crystal; case; method; remark; highest filled level relative to the polar Pca21 phase's (aligned at the anions) [eV]; lowest empty level relative to the polar Pca21 phase's (aligned at the anions) [eV]
cation-anion co-doped Hf₀.₅Zr₀.₅O₂ (Y on 3.12% of metal sites, F on 1.56% of anion sites) in the antipolar orthorhombic Pbca phase; stress-free, one quasi-random Zr16Hf15YO63F cell; HSE06 on r2SCAN+rVV10 geometries; not checked against measurements; -0.12; -0.16
antipolar Pbca ZrO₂ co-doped with 6.25% Al and 3.12% Si on the cation sublattice and charge-compensated by 1.56% vacancies on the O sublattice; stress-free, one quasi-random Zr29Al2SiO63 cell; HSE06 on r2SCAN+rVV10 geometries; "not checked against measurements; the polar phase is strongly distorted"; 0.10; 0.07